Relaxed structures from a DFT study of O3 adsorbed on Ir(111) precovered with 7.8 Cl per nm²

They can include metastable forms and reference structures, such as a clean host or a free molecule. Learned potentials proposed many of the starting structures, and made any amorphous part.

A slab (Cl8Ir96O3), relaxed in rev-vdW-DF2 with the first 64 atoms held:
107
Lattice="10.9144 0 0 -5.4572 9.4522 0 0 0 30" pbc="T T F"
Ir 1.364 0.788 6
Ir 4.093 0.788 6
Ir 6.822 0.788 6
Ir 9.55 0.788 6
Ir 0 3.151 6
Ir 2.729 3.151 6
Ir 5.457 3.151 6
Ir 8.186 3.151 6
Ir -1.364 5.514 6
Ir 1.364 5.514 6
Ir 4.093 5.514 6
Ir 6.822 5.514 6
Ir -2.729 7.877 6
Ir 0 7.877 6
Ir 2.729 7.877 6
Ir 5.457 7.877 6
Ir 0 0 8.228
Ir 2.729 0 8.228
Ir 5.457 0 8.228
Ir 8.186 0 8.228
Ir -1.364 2.363 8.228
Ir 1.364 2.363 8.228
Ir 4.093 2.363 8.228
Ir 6.822 2.363 8.228
Ir -2.729 4.726 8.228
Ir 0 4.726 8.228
Ir 2.729 4.726 8.228
Ir 5.457 4.726 8.228
Ir -4.093 7.089 8.228
Ir -1.364 7.089 8.228
Ir 1.364 7.089 8.228
Ir 4.093 7.089 8.228
Ir 0 1.575 10.456
Ir 2.729 1.575 10.456
Ir 5.457 1.575 10.456
Ir 8.186 1.575 10.456
Ir -1.364 3.938 10.456
Ir 1.364 3.938 10.456
Ir 4.093 3.938 10.456
Ir 6.822 3.938 10.456
Ir -2.729 6.301 10.456
Ir 0 6.301 10.456
Ir 2.729 6.301 10.456
Ir 5.457 6.301 10.456
Ir -4.093 8.665 10.456
Ir -1.364 8.665 10.456
Ir 1.364 8.665 10.456
Ir 4.093 8.665 10.456
Ir 1.364 0.788 12.684
Ir 4.093 0.788 12.684
Ir 6.822 0.788 12.684
Ir 9.55 0.788 12.684
Ir 0 3.151 12.684
Ir 2.729 3.151 12.684
Ir 5.457 3.151 12.684
Ir 8.186 3.151 12.684
Ir -1.364 5.514 12.684
Ir 1.364 5.514 12.684
Ir 4.093 5.514 12.684
Ir 6.822 5.514 12.684
Ir -2.729 7.877 12.684
Ir 0 7.877 12.684
Ir 2.729 7.877 12.684
Ir 5.457 7.877 12.684
Ir 2.754 0.008 14.897
Ir 8.177 0.008 14.901
Ir -1.355 2.368 14.937
Ir 1.383 2.375 14.902
Ir 0.013 4.717 14.883
Ir 8.168 4.71 14.891
Ir -4.074 7.086 14.931
Ir -1.36 7.098 14.883
Ir 1.353 7.077 14.898
Ir 4.1 7.075 14.9
Ir -5.455 9.448 14.859
Ir 5.461 0.014 14.961
Ir 4.108 2.38 14.966
Ir 6.827 2.365 14.961
Ir 2.752 4.72 14.966
Ir 5.452 4.71 14.969
Ir -2.741 6.306 17.05
Ir 0.002 6.291 17.025
Ir 4.115 8.669 17.028
Ir 0 1.576 17.052
Ir 2.756 1.573 17.076
Ir 8.227 1.551 17.123
Ir -1.353 3.906 17.056
Ir 1.364 3.929 17.144
Ir 2.708 6.329 17.082
Ir 5.467 6.348 17.107
Ir -4.082 8.649 17.051
Ir -1.366 8.645 17.145
Ir 1.37 8.643 17.087
Ir 5.494 1.536 17.187
Ir 6.84 3.938 17.159
Ir 4.093 3.972 17.231
Cl -1.372 5.457 18.924
Cl 1.315 0.769 18.965
O 4.076 3.964 19
Cl 2.013 7.466 19.12
O 5.422 1.598 19.172
Cl 8.615 1.269 19.387
Cl 6.866 3.999 19.444
Cl 5.392 6.911 19.355
Cl 1.341 3.959 19.452
Cl -1.421 8.483 19.454
O 4.339 1.931 19.744

A slab (Cl8Ir96O3), relaxed in rev-vdW-DF2 with the first 64 atoms held:
107
Lattice="10.9144 0 0 -5.4572 9.4522 0 0 0 30" pbc="T T F"
Ir 1.364 0.788 6
Ir 4.093 0.788 6
Ir 6.822 0.788 6
Ir 9.55 0.788 6
Ir 0 3.151 6
Ir 2.729 3.151 6
Ir 5.457 3.151 6
Ir 8.186 3.151 6
Ir -1.364 5.514 6
Ir 1.364 5.514 6
Ir 4.093 5.514 6
Ir 6.822 5.514 6
Ir -2.729 7.877 6
Ir 0 7.877 6
Ir 2.729 7.877 6
Ir 5.457 7.877 6
Ir 0 0 8.228
Ir 2.729 0 8.228
Ir 5.457 0 8.228
Ir 8.186 0 8.228
Ir -1.364 2.363 8.228
Ir 1.364 2.363 8.228
Ir 4.093 2.363 8.228
Ir 6.822 2.363 8.228
Ir -2.729 4.726 8.228
Ir 0 4.726 8.228
Ir 2.729 4.726 8.228
Ir 5.457 4.726 8.228
Ir -4.093 7.089 8.228
Ir -1.364 7.089 8.228
Ir 1.364 7.089 8.228
Ir 4.093 7.089 8.228
Ir 0 1.575 10.456
Ir 2.729 1.575 10.456
Ir 5.457 1.575 10.456
Ir 8.186 1.575 10.456
Ir -1.364 3.938 10.456
Ir 1.364 3.938 10.456
Ir 4.093 3.938 10.456
Ir 6.822 3.938 10.456
Ir -2.729 6.301 10.456
Ir 0 6.301 10.456
Ir 2.729 6.301 10.456
Ir 5.457 6.301 10.456
Ir -4.093 8.665 10.456
Ir -1.364 8.665 10.456
Ir 1.364 8.665 10.456
Ir 4.093 8.665 10.456
Ir 1.364 0.788 12.684
Ir 4.093 0.788 12.684
Ir 6.822 0.788 12.684
Ir 9.55 0.788 12.684
Ir 0 3.151 12.684
Ir 2.729 3.151 12.684
Ir 5.457 3.151 12.684
Ir 8.186 3.151 12.684
Ir -1.364 5.514 12.684
Ir 1.364 5.514 12.684
Ir 4.093 5.514 12.684
Ir 6.822 5.514 12.684
Ir -2.729 7.877 12.684
Ir 0 7.877 12.684
Ir 2.729 7.877 12.684
Ir 5.457 7.877 12.684
Ir 2.729 0.032 14.909
Ir 4.139 2.337 14.894
Ir 1.377 2.363 14.935
Ir 0.012 4.715 14.859
Ir 2.754 4.712 14.885
Ir 5.444 4.71 14.902
Ir 8.175 4.707 14.872
Ir -4.091 7.092 14.913
Ir -1.355 7.104 14.874
Ir 1.37 7.095 14.918
Ir 0.001 0.003 14.973
Ir 5.472 0.009 14.955
Ir 6.832 2.345 14.955
Ir -1.356 2.355 14.954
Ir 4.1 7.089 14.961
Ir 2.75 9.446 14.995
Ir 1.347 3.972 17.045
Ir -2.725 6.29 17.004
Ir -0.014 6.325 17.015
Ir 2.729 1.623 17.104
Ir -1.361 3.934 17.053
Ir 4.072 3.896 17.09
Ir 6.804 3.958 17.081
Ir 2.749 6.274 17.093
Ir 5.464 6.267 17.1
Ir -4.062 8.666 17.102
Ir -1.395 8.668 17.085
Ir 5.516 1.535 17.167
Ir 0.029 1.594 17.166
Ir 8.221 1.588 17.174
Ir 1.367 8.616 17.153
Ir 4.133 8.624 17.177
O 5.518 1.557 18.928
O 3.028 2.178 18.981
O 3.771 3.356 18.98
Cl -1.434 5.423 18.991
Cl 6.182 5.148 19.149
Cl 1.826 5.303 19.089
Cl -2.75 8.567 19.146
Cl 0.212 1.865 19.433
Cl 8.093 1.87 19.435
Cl 4.32 8.296 19.441
Cl 1.031 8.453 19.418

A slab (Cl8Ir96O3), relaxed in rev-vdW-DF2 with the first 64 atoms held:
107
Lattice="10.9144 0 0 -5.4572 9.4522 0 0 0 30" pbc="T T F"
Ir 1.364 0.788 6
Ir 4.093 0.788 6
Ir 6.822 0.788 6
Ir 9.55 0.788 6
Ir 0 3.151 6
Ir 2.729 3.151 6
Ir 5.457 3.151 6
Ir 8.186 3.151 6
Ir -1.364 5.514 6
Ir 1.364 5.514 6
Ir 4.093 5.514 6
Ir 6.822 5.514 6
Ir -2.729 7.877 6
Ir 0 7.877 6
Ir 2.729 7.877 6
Ir 5.457 7.877 6
Ir 0 0 8.228
Ir 2.729 0 8.228
Ir 5.457 0 8.228
Ir 8.186 0 8.228
Ir -1.364 2.363 8.228
Ir 1.364 2.363 8.228
Ir 4.093 2.363 8.228
Ir 6.822 2.363 8.228
Ir -2.729 4.726 8.228
Ir 0 4.726 8.228
Ir 2.729 4.726 8.228
Ir 5.457 4.726 8.228
Ir -4.093 7.089 8.228
Ir -1.364 7.089 8.228
Ir 1.364 7.089 8.228
Ir 4.093 7.089 8.228
Ir 0 1.575 10.456
Ir 2.729 1.575 10.456
Ir 5.457 1.575 10.456
Ir 8.186 1.575 10.456
Ir -1.364 3.938 10.456
Ir 1.364 3.938 10.456
Ir 4.093 3.938 10.456
Ir 6.822 3.938 10.456
Ir -2.729 6.301 10.456
Ir 0 6.301 10.456
Ir 2.729 6.301 10.456
Ir 5.457 6.301 10.456
Ir -4.093 8.665 10.456
Ir -1.364 8.665 10.456
Ir 1.364 8.665 10.456
Ir 4.093 8.665 10.456
Ir 1.364 0.788 12.684
Ir 4.093 0.788 12.684
Ir 6.822 0.788 12.684
Ir 9.55 0.788 12.684
Ir 0 3.151 12.684
Ir 2.729 3.151 12.684
Ir 5.457 3.151 12.684
Ir 8.186 3.151 12.684
Ir -1.364 5.514 12.684
Ir 1.364 5.514 12.684
Ir 4.093 5.514 12.684
Ir 6.822 5.514 12.684
Ir -2.729 7.877 12.684
Ir 0 7.877 12.684
Ir 2.729 7.877 12.684
Ir 5.457 7.877 12.684
Ir 2.753 0.009 14.895
Ir 8.193 0.001 14.938
Ir -1.356 2.364 14.944
Ir 1.379 2.376 14.9
Ir 0.01 4.717 14.885
Ir 8.17 4.707 14.89
Ir -4.07 7.084 14.92
Ir -1.356 7.097 14.881
Ir 1.349 7.08 14.893
Ir 4.09 7.076 14.886
Ir 5.456 9.45 14.866
Ir 5.465 0.02 14.961
Ir 4.109 2.38 14.965
Ir 6.831 2.361 14.968
Ir 2.748 4.717 14.963
Ir 5.449 4.709 14.957
Ir -2.742 6.305 17.048
Ir -0.002 6.293 17.022
Ir -4.056 8.652 17.032
Ir 8.232 1.549 17.149
Ir 0.002 1.577 17.058
Ir 2.754 1.576 17.072
Ir -1.361 3.905 17.061
Ir 1.358 3.932 17.142
Ir 2.692 6.324 17.073
Ir 5.467 6.324 17.077
Ir -1.366 8.648 17.144
Ir 1.369 8.646 17.092
Ir 4.123 8.643 17.068
Ir 5.493 1.539 17.198
Ir 4.087 3.969 17.22
Ir 6.828 3.951 17.152
Cl -1.389 5.446 18.929
Cl 1.351 0.835 18.963
O 4.073 3.994 18.991
Cl 1.809 7.411 19.122
Cl 5.033 7.474 19.135
O 5.443 1.611 19.181
Cl 8.522 1.383 19.428
Cl 6.78 4.166 19.44
Cl 1.342 3.976 19.452
Cl -1.46 8.487 19.456
O 4.379 1.951 19.783

A slab (Cl8Ir96O3), relaxed in rev-vdW-DF2 with the first 64 atoms held:
107
Lattice="10.9144 0 0 -5.4572 9.4522 0 0 0 30" pbc="T T F"
Ir 1.364 0.788 6
Ir 4.093 0.788 6
Ir 6.822 0.788 6
Ir 9.55 0.788 6
Ir 0 3.151 6
Ir 2.729 3.151 6
Ir 5.457 3.151 6
Ir 8.186 3.151 6
Ir -1.364 5.514 6
Ir 1.364 5.514 6
Ir 4.093 5.514 6
Ir 6.822 5.514 6
Ir -2.729 7.877 6
Ir 0 7.877 6
Ir 2.729 7.877 6
Ir 5.457 7.877 6
Ir 0 0 8.228
Ir 2.729 0 8.228
Ir 5.457 0 8.228
Ir 8.186 0 8.228
Ir -1.364 2.363 8.228
Ir 1.364 2.363 8.228
Ir 4.093 2.363 8.228
Ir 6.822 2.363 8.228
Ir -2.729 4.726 8.228
Ir 0 4.726 8.228
Ir 2.729 4.726 8.228
Ir 5.457 4.726 8.228
Ir -4.093 7.089 8.228
Ir -1.364 7.089 8.228
Ir 1.364 7.089 8.228
Ir 4.093 7.089 8.228
Ir 0 1.575 10.456
Ir 2.729 1.575 10.456
Ir 5.457 1.575 10.456
Ir 8.186 1.575 10.456
Ir -1.364 3.938 10.456
Ir 1.364 3.938 10.456
Ir 4.093 3.938 10.456
Ir 6.822 3.938 10.456
Ir -2.729 6.301 10.456
Ir 0 6.301 10.456
Ir 2.729 6.301 10.456
Ir 5.457 6.301 10.456
Ir -4.093 8.665 10.456
Ir -1.364 8.665 10.456
Ir 1.364 8.665 10.456
Ir 4.093 8.665 10.456
Ir 1.364 0.788 12.684
Ir 4.093 0.788 12.684
Ir 6.822 0.788 12.684
Ir 9.55 0.788 12.684
Ir 0 3.151 12.684
Ir 2.729 3.151 12.684
Ir 5.457 3.151 12.684
Ir 8.186 3.151 12.684
Ir -1.364 5.514 12.684
Ir 1.364 5.514 12.684
Ir 4.093 5.514 12.684
Ir 6.822 5.514 12.684
Ir -2.729 7.877 12.684
Ir 0 7.877 12.684
Ir 2.729 7.877 12.684
Ir 5.457 7.877 12.684
Ir 2.736 0.013 14.91
Ir 8.193 0.013 14.908
Ir -1.352 2.354 14.898
Ir 1.358 2.351 14.9
Ir 4.105 2.352 14.9
Ir 6.815 2.352 14.899
Ir -2.722 4.739 14.907
Ir 2.736 4.739 14.908
Ir -1.352 7.079 14.898
Ir 1.358 7.078 14.899
Ir 4.106 7.079 14.899
Ir 6.815 7.077 14.899
Ir 0.004 4.707 14.953
Ir 5.461 4.708 14.952
Ir 0.005 9.433 14.953
Ir 5.462 9.433 14.954
Ir 0.01 1.549 17.147
Ir 2.737 1.547 17.067
Ir 5.469 1.548 17.145
Ir 8.194 1.55 17.061
Ir -1.339 3.937 17.078
Ir 1.356 3.934 17.076
Ir 4.119 3.935 17.079
Ir 6.813 3.936 17.074
Ir -2.719 6.276 17.063
Ir 0.013 6.273 17.146
Ir 2.738 6.274 17.063
Ir 5.467 6.274 17.145
Ir -4.103 8.662 17.079
Ir -1.337 8.66 17.081
Ir 1.357 8.661 17.076
Ir 4.119 8.661 17.079
Cl 2.735 3.176 18.977
Cl 8.185 3.192 18.978
Cl -2.719 7.873 18.958
Cl 2.739 7.905 18.98
Cl 5.481 1.319 19.453
Cl -0.044 1.353 19.456
Cl 0.012 6.049 19.46
Cl 5.461 6.04 19.454
O 2.686 0.801 21.052
O -4.207 8.69 21.61
O 1.975 0.236 21.965

A slab (Cl8Ir96O3), relaxed in rev-vdW-DF2 with the first 64 atoms held:
107
Lattice="10.9144 0 0 -5.4572 9.4522 0 0 0 30" pbc="T T F"
Ir 1.364 0.788 6
Ir 4.093 0.788 6
Ir 6.822 0.788 6
Ir 9.55 0.788 6
Ir 0 3.151 6
Ir 2.729 3.151 6
Ir 5.457 3.151 6
Ir 8.186 3.151 6
Ir -1.364 5.514 6
Ir 1.364 5.514 6
Ir 4.093 5.514 6
Ir 6.822 5.514 6
Ir -2.729 7.877 6
Ir 0 7.877 6
Ir 2.729 7.877 6
Ir 5.457 7.877 6
Ir 0 0 8.228
Ir 2.729 0 8.228
Ir 5.457 0 8.228
Ir 8.186 0 8.228
Ir -1.364 2.363 8.228
Ir 1.364 2.363 8.228
Ir 4.093 2.363 8.228
Ir 6.822 2.363 8.228
Ir -2.729 4.726 8.228
Ir 0 4.726 8.228
Ir 2.729 4.726 8.228
Ir 5.457 4.726 8.228
Ir -4.093 7.089 8.228
Ir -1.364 7.089 8.228
Ir 1.364 7.089 8.228
Ir 4.093 7.089 8.228
Ir 0 1.575 10.456
Ir 2.729 1.575 10.456
Ir 5.457 1.575 10.456
Ir 8.186 1.575 10.456
Ir -1.364 3.938 10.456
Ir 1.364 3.938 10.456
Ir 4.093 3.938 10.456
Ir 6.822 3.938 10.456
Ir -2.729 6.301 10.456
Ir 0 6.301 10.456
Ir 2.729 6.301 10.456
Ir 5.457 6.301 10.456
Ir -4.093 8.664 10.456
Ir -1.364 8.664 10.456
Ir 1.364 8.664 10.456
Ir 4.093 8.664 10.456
Ir 1.364 0.788 12.684
Ir 4.093 0.788 12.684
Ir 6.822 0.788 12.684
Ir 9.55 0.788 12.684
Ir 0 3.151 12.684
Ir 2.729 3.151 12.684
Ir 5.457 3.151 12.684
Ir 8.186 3.151 12.684
Ir -1.364 5.514 12.684
Ir 1.364 5.514 12.684
Ir 4.093 5.514 12.684
Ir 6.822 5.514 12.684
Ir -2.729 7.877 12.684
Ir 0 7.877 12.684
Ir 2.729 7.877 12.684
Ir 5.457 7.877 12.684
Ir 2.736 0.013 14.91
Ir 8.193 0.013 14.908
Ir -1.352 2.354 14.898
Ir 1.358 2.351 14.9
Ir 4.105 2.353 14.9
Ir 6.815 2.352 14.899
Ir -2.722 4.739 14.907
Ir 2.736 4.739 14.908
Ir -1.352 7.079 14.898
Ir 1.358 7.078 14.899
Ir 4.106 7.08 14.899
Ir 6.815 7.078 14.899
Ir 0.004 4.707 14.953
Ir 5.462 4.708 14.952
Ir 0.005 9.433 14.953
Ir 5.462 9.433 14.954
Ir 0.01 1.549 17.147
Ir 2.737 1.547 17.068
Ir 5.47 1.548 17.145
Ir 8.194 1.55 17.062
Ir -1.338 3.937 17.078
Ir 1.356 3.935 17.076
Ir 4.119 3.935 17.079
Ir 6.813 3.936 17.075
Ir -2.719 6.276 17.064
Ir 0.014 6.274 17.146
Ir 2.738 6.275 17.063
Ir 5.468 6.274 17.145
Ir -4.103 8.662 17.079
Ir -1.337 8.66 17.081
Ir 1.357 8.661 17.076
Ir 4.119 8.662 17.08
Cl 2.735 3.178 18.977
Cl 8.187 3.192 18.978
Cl -2.718 7.873 18.959
Cl 2.738 7.905 18.98
Cl 5.483 1.32 19.453
Cl -0.041 1.351 19.457
Cl 0.013 6.049 19.46
Cl 5.462 6.043 19.455
O 2.697 0.832 21.032
O -4.161 8.709 21.643
O 2.013 0.27 21.968

A slab (Cl8Ir96O3), relaxed in rev-vdW-DF2 with the first 64 atoms held:
107
Lattice="10.9144 0 0 -5.4572 9.4522 0 0 0 30" pbc="T T F"
Ir 1.364 0.788 6
Ir 4.093 0.788 6
Ir 6.822 0.788 6
Ir 9.55 0.788 6
Ir 0 3.151 6
Ir 2.729 3.151 6
Ir 5.457 3.151 6
Ir 8.186 3.151 6
Ir -1.364 5.514 6
Ir 1.364 5.514 6
Ir 4.093 5.514 6
Ir 6.822 5.514 6
Ir -2.729 7.877 6
Ir 0 7.877 6
Ir 2.729 7.877 6
Ir 5.457 7.877 6
Ir 0 0 8.228
Ir 2.729 0 8.228
Ir 5.457 0 8.228
Ir 8.186 0 8.228
Ir -1.364 2.363 8.228
Ir 1.364 2.363 8.228
Ir 4.093 2.363 8.228
Ir 6.822 2.363 8.228
Ir -2.729 4.726 8.228
Ir 0 4.726 8.228
Ir 2.729 4.726 8.228
Ir 5.457 4.726 8.228
Ir -4.093 7.089 8.228
Ir -1.364 7.089 8.228
Ir 1.364 7.089 8.228
Ir 4.093 7.089 8.228
Ir 0 1.575 10.456
Ir 2.729 1.575 10.456
Ir 5.457 1.575 10.456
Ir 8.186 1.575 10.456
Ir -1.364 3.938 10.456
Ir 1.364 3.938 10.456
Ir 4.093 3.938 10.456
Ir 6.822 3.938 10.456
Ir -2.729 6.301 10.456
Ir 0 6.301 10.456
Ir 2.729 6.301 10.456
Ir 5.457 6.301 10.456
Ir -4.093 8.665 10.456
Ir -1.364 8.665 10.456
Ir 1.364 8.665 10.456
Ir 4.093 8.665 10.456
Ir 1.364 0.788 12.684
Ir 4.093 0.788 12.684
Ir 6.822 0.788 12.684
Ir 9.55 0.788 12.684
Ir 0 3.151 12.684
Ir 2.729 3.151 12.684
Ir 5.457 3.151 12.684
Ir 8.186 3.151 12.684
Ir -1.364 5.514 12.684
Ir 1.364 5.514 12.684
Ir 4.093 5.514 12.684
Ir 6.822 5.514 12.684
Ir -2.729 7.877 12.684
Ir 0 7.877 12.684
Ir 2.729 7.877 12.684
Ir 5.457 7.877 12.684
Ir 5.454 -0.001 14.937
Ir 8.207 0.005 14.926
Ir 6.825 2.346 14.855
Ir -1.353 2.359 14.941
Ir 4.092 2.352 14.943
Ir -2.73 4.733 14.871
Ir 0.002 4.716 14.871
Ir 2.74 4.719 14.868
Ir 5.459 4.733 14.869
Ir -1.359 7.105 14.93
Ir 1.369 7.11 14.883
Ir 4.097 7.128 14.943
Ir 2.728 0.004 14.981
Ir 1.369 2.349 14.961
Ir -4.081 7.104 14.962
Ir -5.453 9.451 14.976
Ir 6.831 3.917 17.006
Ir 0.011 6.302 17.025
Ir 2.731 6.291 17.02
Ir 5.468 1.582 17.075
Ir 8.179 1.596 17.061
Ir -1.384 3.945 17.075
Ir 1.372 3.923 17.059
Ir 4.126 3.94 17.071
Ir -2.72 6.268 17.089
Ir 5.485 6.252 17.081
Ir 1.37 8.646 17.136
Ir -0.014 1.615 17.153
Ir 2.744 1.6 17.158
Ir -4.075 8.628 17.183
Ir -1.337 8.643 17.165
Ir 4.114 8.634 17.215
Cl 1.352 5.47 18.982
O 4.133 8.603 18.99
Cl 6.784 2.163 19.054
Cl -2.113 5.118 19.14
Cl 4.819 5.174 19.14
O 1.434 8.428 19.137
Cl -0.32 1.906 19.413
Cl 2.963 2.006 19.414
Cl -1.216 8.486 19.44
Cl -4.184 8.398 19.45
O 2.243 9.049 19.89

A slab (Cl8Ir96O3), relaxed in rev-vdW-DF2 with the first 64 atoms held:
107
Lattice="10.9144 0 0 -5.4572 9.4522 0 0 0 30" pbc="T T F"
Ir 1.364 0.788 6
Ir 4.093 0.788 6
Ir 6.822 0.788 6
Ir 9.55 0.788 6
Ir 0 3.151 6
Ir 2.729 3.151 6
Ir 5.457 3.151 6
Ir 8.186 3.151 6
Ir -1.364 5.514 6
Ir 1.364 5.514 6
Ir 4.093 5.514 6
Ir 6.822 5.514 6
Ir -2.729 7.877 6
Ir 0 7.877 6
Ir 2.729 7.877 6
Ir 5.457 7.877 6
Ir 0 0 8.228
Ir 2.729 0 8.228
Ir 5.457 0 8.228
Ir 8.186 0 8.228
Ir -1.364 2.363 8.228
Ir 1.364 2.363 8.228
Ir 4.093 2.363 8.228
Ir 6.822 2.363 8.228
Ir -2.729 4.726 8.228
Ir 0 4.726 8.228
Ir 2.729 4.726 8.228
Ir 5.457 4.726 8.228
Ir -4.093 7.089 8.228
Ir -1.364 7.089 8.228
Ir 1.364 7.089 8.228
Ir 4.093 7.089 8.228
Ir 0 1.575 10.456
Ir 2.729 1.575 10.456
Ir 5.457 1.575 10.456
Ir 8.186 1.575 10.456
Ir -1.364 3.938 10.456
Ir 1.364 3.938 10.456
Ir 4.093 3.938 10.456
Ir 6.822 3.938 10.456
Ir -2.729 6.301 10.456
Ir 0 6.301 10.456
Ir 2.729 6.301 10.456
Ir 5.457 6.301 10.456
Ir -4.093 8.665 10.456
Ir -1.364 8.665 10.456
Ir 1.364 8.665 10.456
Ir 4.093 8.665 10.456
Ir 1.364 0.788 12.684
Ir 4.093 0.788 12.684
Ir 6.822 0.788 12.684
Ir 9.55 0.788 12.684
Ir 0 3.151 12.684
Ir 2.729 3.151 12.684
Ir 5.457 3.151 12.684
Ir 8.186 3.151 12.684
Ir -1.364 5.514 12.684
Ir 1.364 5.514 12.684
Ir 4.093 5.514 12.684
Ir 6.822 5.514 12.684
Ir -2.729 7.877 12.684
Ir 0 7.877 12.684
Ir 2.729 7.877 12.684
Ir 5.457 7.877 12.684
Ir 2.735 0.015 14.904
Ir 8.191 0 14.88
Ir -1.355 2.355 14.919
Ir 1.358 2.356 14.895
Ir 4.108 2.355 14.896
Ir 6.819 2.353 14.921
Ir -2.723 4.734 14.899
Ir 2.736 4.735 14.908
Ir -1.35 7.079 14.898
Ir 1.358 7.073 14.896
Ir 4.106 7.075 14.894
Ir 6.817 7.079 14.897
Ir 0.004 4.707 14.955
Ir 5.459 4.71 14.953
Ir 0.009 9.435 14.952
Ir 5.459 9.436 14.952
Ir -2.719 6.285 17.039
Ir 0.004 1.549 17.149
Ir 8.203 1.534 17.076
Ir 2.741 1.552 17.056
Ir 5.48 1.555 17.144
Ir -1.364 3.921 17.107
Ir 1.351 3.935 17.075
Ir 4.124 3.937 17.076
Ir 6.84 3.927 17.095
Ir 0.008 6.275 17.148
Ir 2.738 6.271 17.058
Ir 5.472 6.277 17.147
Ir -4.097 8.663 17.07
Ir -1.337 8.665 17.077
Ir 1.354 8.661 17.078
Ir 4.121 8.661 17.075
Cl 2.729 7.837 18.937
Cl 2.737 3.228 18.976
Cl -2.711 7.972 18.989
Cl 8.158 4.05 19.102
Cl 0.177 1.291 19.436
Cl 5.393 1.433 19.448
Cl 0.038 6.127 19.464
Cl 5.432 6.152 19.465
O 8.147 1.032 19.86
O 8.459 1.371 21.098
O 9.172 2.418 21.261

A slab (Cl8Ir96O3), relaxed in rev-vdW-DF2 with the first 64 atoms held:
107
Lattice="10.9144 0 0 -5.4572 9.4522 0 0 0 30" pbc="T T F"
Ir 1.364 0.788 6
Ir 4.093 0.788 6
Ir 6.822 0.788 6
Ir 9.55 0.788 6
Ir 0 3.151 6
Ir 2.729 3.151 6
Ir 5.457 3.151 6
Ir 8.186 3.151 6
Ir -1.364 5.514 6
Ir 1.364 5.514 6
Ir 4.093 5.514 6
Ir 6.822 5.514 6
Ir -2.729 7.877 6
Ir 0 7.877 6
Ir 2.729 7.877 6
Ir 5.457 7.877 6
Ir 0 0 8.228
Ir 2.729 0 8.228
Ir 5.457 0 8.228
Ir 8.186 0 8.228
Ir -1.364 2.363 8.228
Ir 1.364 2.363 8.228
Ir 4.093 2.363 8.228
Ir 6.822 2.363 8.228
Ir -2.729 4.726 8.228
Ir 0 4.726 8.228
Ir 2.729 4.726 8.228
Ir 5.457 4.726 8.228
Ir -4.093 7.089 8.228
Ir -1.364 7.089 8.228
Ir 1.364 7.089 8.228
Ir 4.093 7.089 8.228
Ir 0 1.575 10.456
Ir 2.729 1.575 10.456
Ir 5.457 1.575 10.456
Ir 8.186 1.575 10.456
Ir -1.364 3.938 10.456
Ir 1.364 3.938 10.456
Ir 4.093 3.938 10.456
Ir 6.822 3.938 10.456
Ir -2.729 6.301 10.456
Ir 0 6.301 10.456
Ir 2.729 6.301 10.456
Ir 5.457 6.301 10.456
Ir -4.093 8.665 10.456
Ir -1.364 8.665 10.456
Ir 1.364 8.665 10.456
Ir 4.093 8.665 10.456
Ir 1.364 0.788 12.684
Ir 4.093 0.788 12.684
Ir 6.822 0.788 12.684
Ir 9.55 0.788 12.684
Ir 0 3.151 12.684
Ir 2.729 3.151 12.684
Ir 5.457 3.151 12.684
Ir 8.186 3.151 12.684
Ir -1.364 5.514 12.684
Ir 1.364 5.514 12.684
Ir 4.093 5.514 12.684
Ir 6.822 5.514 12.684
Ir -2.729 7.877 12.684
Ir 0 7.877 12.684
Ir 2.729 7.877 12.684
Ir 5.457 7.877 12.684
Ir 0.006 0.014 14.907
Ir 4.09 2.349 14.914
Ir 1.381 2.355 14.897
Ir 6.832 2.353 14.912
Ir 9.541 2.354 14.897
Ir 0.007 4.732 14.907
Ir 5.465 4.736 14.904
Ir -4.078 7.079 14.896
Ir -1.371 7.07 14.895
Ir 1.378 7.071 14.895
Ir 4.085 7.078 14.895
Ir 0.007 9.451 14.886
Ir 2.735 4.706 14.954
Ir 8.189 4.705 14.954
Ir -2.723 9.431 14.953
Ir 2.731 9.435 14.956
Ir 5.465 6.285 17.046
Ir 2.752 1.547 17.15
Ir 5.468 1.529 17.06
Ir 0.01 1.55 17.058
Ir -1.375 3.934 17.074
Ir 1.396 3.934 17.077
Ir 4.101 3.927 17.087
Ir 6.831 3.928 17.091
Ir -2.722 6.272 17.147
Ir 0.008 6.269 17.057
Ir 2.744 6.274 17.145
Ir -4.067 8.662 17.077
Ir -1.374 8.658 17.077
Ir 1.389 8.659 17.079
Ir 4.083 8.662 17.074
Ir 8.187 1.55 17.16
Cl 0.003 7.803 18.944
Cl 0.017 3.237 18.977
Cl 5.463 7.929 18.98
Cl 5.459 3.684 19.075
Cl 2.642 1.347 19.454
Cl 8.332 1.394 19.462
Cl -2.722 6.092 19.461
Cl 2.735 6.092 19.456
O 5.802 0.762 20.134
O 5.22 1.281 21.174
O 5.356 0.657 22.281
